{"formula": "substitutional Sb on the Ta site in amorphous Ta50Si20N30", "case": "averaged over the different sites", "xc": "PBEsol on r2SCAN geometries", "remark": "not checked against measurements; a learned potential made the glass; some hops differ from the host atom's; sites were chosen for an easy hop of the host's atom", "binding energy to a neighbouring Ta vacancy (positive if they attract) [eV]": 0.84, "activation energy of the vacancy hop relative to Ta's own (barrier difference less binding) [eV]": -2.25}
{"formula": "substitutional La on the Ta site in amorphous TaB2", "case": "averaged over the different sites", "xc": "RPBE on r2SCAN geometries", "remark": "not checked against measurements; a learned potential made the glass; some hops differ from the host atom's; only 2 sites gave a value; sites were chosen for an easy hop of the host's atom", "binding energy to a neighbouring Ta vacancy (positive if they attract) [eV]": 0.60}
{"formula": "Ga on Ta's site in amorphous Ru37Ta37N26", "case": "mean over sites", "xc": "DFT (r2SCAN)", "remark": "not checked against measurements; a learned potential made the glass; only 2 sites gave a value; sites were chosen for an easy hop of the host's atom", "binding energy to a neighbouring Ta vacancy (positive if they attract) [eV]": -0.22, "barrier to hop into a neighbouring Ta vacancy [eV]": 0.29, "activation energy of the vacancy hop relative to Ta's own (barrier difference less binding) [eV]": -0.99}
{"formula": "Si on Ta's site in amorphous Ta39Al14N47", "case": "mean over sites", "xc": "RPBE on r2SCAN geometries", "remark": "not checked against measurements; a learned potential made the glass; some hops don't start from their lowest state; only 2 sites gave a value; sites were chosen for an easy hop of the host's atom", "binding energy to a neighbouring Ta vacancy (positive if they attract) [eV]": 0.06, "activation energy of the vacancy hop relative to Ta's own (barrier difference less binding) [eV]": -0.53}
{"formula": "substitutional B on the Ta site in amorphous TaB2", "case": "averaged over the different sites", "xc": "DFT (r2SCAN)", "remark": "not checked against measurements; a learned potential made the glass; some hops differ from the host atom's; sites were chosen for an easy hop of the host's atom", "binding energy to a neighbouring Ta vacancy (positive if they attract) [eV]": -0.03}
{"formula": "Be on Ta's site in amorphous Ta50C25N25", "case": "mean over sites", "xc": "RPBE on r2SCAN geometries", "remark": "not checked against measurements; a learned potential made the glass; only 1 site gave a value; sites were chosen for an easy hop of the host's atom", "binding energy to a neighbouring Ta vacancy (positive if they attract) [eV]": 0.15, "activation energy of the vacancy hop relative to Ta's own (barrier difference less binding) [eV]": -1.23}
{"formula": "Zn on Ta's site in amorphous TaB2", "case": "mean over sites", "xc": "PBEsol on r2SCAN geometries", "remark": "not checked against measurements; a learned potential made the glass; only 2 sites gave a value; sites were chosen for an easy hop of the host's atom", "binding energy to a neighbouring Ta vacancy (positive if they attract) [eV]": 0.18}